First-principles data

MgZn5Se6 [Pmm2] / PET-OMAD-S+D3(BJ) (machine-learned potential) / lowest optical phonon frequency at Γ (imaginary shown as negative): 40.19 cm⁻¹ / average κL at 300 K: 10.62 W m-1 K-1 / directionally averaged lattice thermal conductivity at 300 K without isotope scattering: 10.99 W m-1 K-1
rhombohedral BaMgPdCd [R3m, No. 160] / DFT-LDA / lowest optical phonon frequency at Γ (imaginary shown as negative): 70.82 cm⁻¹